Calculated properties

SevenNet-0 (machine-learned potential) predicts that the (1 1 0) face of V₂WRh (No. 123) (d_slab = 8.6 Å) has a γ_surf of 2.5 J/m2. PBEsol+D3 gives Na₅HCl₄ (No. 166) (remark: doubtful: it includes the strain energy of another functional's geometry) a ΔE_f of -1.7 eV atom⁻¹. HSE06 gives the (0 1 0) face of La₆NO₅ (No. 12) (d_slab = 10.9 Å) an average DOS within approximately ±0.2 eV of the Fermi level of 0.516 states/eV per atom. r2SCAN+SOC gives a neutral Pd monovacancy (V_{Pd}) (4-fold site) in Ca₂Pd₃AuGa₄ (No. 115) (30-atom host supercell, chemical potentials taken from the elemental phases) (remark: doubtful: it includes the strain energy of another functional's geometry) a ΔE_f of 1.4 eV. LDA predicts that the (0 1 0) face of MoCr (No. 65) (d_slab = 10.7 Å) has an electron work function of 4.5 eV. LDA gives a neutral Mg-on-In antisite in Mg2InN (R-3m) (28-atom cell, from the pure elements) (remark: doubtful: it includes the strain energy of another functional's geometry) a ΔE_f of 0.2 eV. PBEsol+DMFT gives the (1 0 0) face of Ca₂CuFeO₃Se (No. 129) (d_slab = 3.8 Å) a largest screened d-shell local moment in the paramagnetic phase of 4.710 μB and a largest instantaneous d-shell moment m_inst of 4.738 μB. r2SCAN gives the (1 1 0) face of MgRh₂In (No. 225) (d_slab = 4.4 Å) an average nearest-neighbor distance ⟨d_NN⟩ of 2.667 angstrom, a slab thickness between the outermost nuclei of 2.674 angstrom and a shortest nearest-neighbor distance of 2.646 angstrom. PBEsol gives Ta₄VCrFe₂ (No. 123) a net magnetization of 0.0 μB per atom. PET-OMAD-S (machine-learned potential) gives a neutral Mg monovacancy (V_{Mg}) (site 3 of 3) in Mg₃Cd₃S₂Te₄ (No. 1) (36-atom host supercell, chemical potentials taken from the elemental phases) a ΔE_f of 3.5 eV. LDA gives the (1 0 0) face of CaCO₃-IIIb (d_slab = 8.7 Å) a computed direct band gap of 4.590 eV. PBEsol predicts that a (101̄0)-oriented slab of Au₅Al (t_film ≈ 13 Å, surface ∥ parent {11-20}_hex) has an average DOS within approximately ±0.2 eV of the Fermi level of 0.336 states/eV per atom. rVV10 predicts that Ta substituting for Mo in Nb2Mo2O11 (R-3m) (1 in 4) has a M_tot per cell of 1 μB and a max. atomic spin moment m_s of 0.348 μB. HSE12 predicts that a neutral B-on-Si antisite defect (B_{Si}) in Fe₆BSi₂ (No. 157) (27 atoms per supercell) has an average DOS within approximately ±0.4 eV of the Fermi level of 0.217 states/eV per atom, a spin polarisation in the vicinity of the Fermi level of -24.47 %, a M_tot per cell of 44.35 μB and a max. atomic spin moment m_s of 2.841 μB. rev-vdW-DF2 gives the (1 1 0) face of β-Sr₂GeN₂ (d_slab = 7.3 Å) an electron affinity (EA) of 2.2 eV. r2SCAN gives Al substituting for In in ZrIr2In (I4/mmm) (1 in 8) a substitution energy E_sub of -1.1 eV. PBEsol predicts that Pt substituting for S in β-SO3 (P21/c) (12.5% Pt) (remark: doubtful) has a computed largest E_g near the Fermi energy of 1.828 eV. revTPSS predicts that the (100) surface of PbSnO3 (C2/m) (18.8 Å film) has an electron affinity (EA) of 4.2 eV. HSE06 gives Ta2WO6 (P42/mnm) (remark: doubtful) a computed direct band gap of 0.340 eV. HSE06 predicts that FrAt (No. 221) has a lattice parameter a of 4.805 angstrom. GAM gives MoFe3Si2 (P4/mmm) a cell volume per atom of 11 A^3/atom. PBEsol predicts that the (112̄0) face of In₂GaNSb₂ (No. 156) (d_slab = 4.1 Å) has a computed direct band gap of 1.395 eV. PBEsol gives a neutral Al-on-Cr antisite in CrAl7 (Fm-3m) (32-atom cell, Al-rich) (remark: doubtful) a ΔE_f of -0.1 eV. LDA gives a neutral Al-on-In antisite defect (Al_{In}) in Mg₉In₂Al (No. 123) (48 atoms per supercell) an average DOS within approximately ±0.4 eV of the Fermi level of 0.374 states/eV per atom.